Computed values

amorphous Ta₂O₅ film surface with an areal OH density of 4.7/nm², reaction O-H* + Ru(dmpd)2 → O-Ru(dmpd)* + Hdmpd (Ru(dmpd)2 = bis(2,4-dimethylpentadienyl)ruthenium), cell footprint 1.27 nm², gas pressure set to 10 Pa; transition-state theory on rev-vdW-DF2//r2SCAN+rVV10 (remark: this method missed its lab check on sticking probabilities; a higher saddle may lie on the way; an upper limit; one patch of a glass that a learned potential made; the slab has a lower form); lg(r_net / s⁻¹) per site, competing pathways excluded, T = 150 °C 2.5; lg(r_net / s⁻¹) per site, competing pathways excluded, T = 250 °C 3.1; lg(r_net / s⁻¹) per site, competing pathways excluded, T = 350 °C 3.2; lg(r_net / s⁻¹) per site, competing pathways excluded, T = 450 °C 2.8
formation of the AlCl(OH)⁺/OH⁻ ion pair in electron collisions with free AlCl(OH)₂ molecules; CCSD(T)//ωB97X-D3(BJ) (remark: not checked against measurements); thermochemical onset at 0 K 11.29 eV